DFT results

HfZr₃Pt₂ [P4mm, tetragonal] / r2SCAN / Drude plasma frequency: 4.95 eV / Fermi velocity v_F (rms): 6.27 ×10⁵ m/s / ρλ: 12.9 ×10⁻¹⁶ Ω m² / ħω_p,min: 4.42 eV / largest principal value of ω_p: 5.20 eV / resistivity × MFP along the best axis: 11.8 ×10⁻¹⁶ Ω m²
BaMg₄ [I4/mmm, tetragonal] / r2SCAN / hyperbolic window width: 0.00 eV / average imaginary part of the interband relative permittivity (800–2500 nm): 41
PbFeMo₂O₈ [C2/m, monoclinic] / r²SCAN+U / ΔE_f: -1.8 eV per atom
PbNbF6 [C2/m] / r²SCAN shifted to the HSE06 gap / calculated energy difference ΔE (absorption onset minus band gap): 0.17 eV / threshold energy for direct absorption of 10 per micrometer: 7.96 eV / optical absorption coefficient for vertical transitions at a wavelength of 589 nm: 0.00 per μm / η_max of an ideal 0.5 μm thick solar cell (direct transitions only): 4.1 %
C₅H₇BClNO₂ [Pc, monoclinic] / r²SCAN+rVV10 / H–O nearest-neighbor distance: 0.98 Å / H–N nearest-neighbor distance: 1.04 Å / C–H nearest-neighbor distance: 1.08 Å / B–O nearest-neighbor distance: 1.36 Å / minimum C–C interatomic distance: 1.38 Å / H–Cl nearest-neighbor distance: 2.09 Å
Fe₂O(CO₃)₂ [P321, trigonal] / r²SCAN+U / highest spin moment in any atom-centred sphere: 3.66 μ_B / average spin splitting in the highest 1 eV of occupied states: 0.006 eV / average spin splitting within 1 eV above the conduction band minimum: 0.001 eV / stabilization energy of the best altermagnetic state over the best competing magnetic state: 0.2 meV per magnetic atom
Ag₂(NH₃)(N₅)₂ [P2₁/c, monoclinic] / r²SCAN+SOC / hole-band spin splitting: 0.00 meV / spin-splitting coefficient α_VB: 0.00 eV Å / conduction-band spin splitting Δ_c: 0.00 meV / k-linear conduction-band spin-splitting coefficient: 0.00 eV Å
LaThNi₂ [P2₁/m, monoclinic] / r2SCAN / unscreened Drude plasma frequency ħω_p: 3.85 eV / minimum Drude plasma frequency over polarization directions: 3.40 eV / energy of the lowest-lying plasmon: 12.89 eV / −Re(ε)/Im(ε) at a wavelength of 633 nm: 0.11 / solar absorptivity of the opaque material: 39 % / daylight transmission at 10 nm thickness: 21 %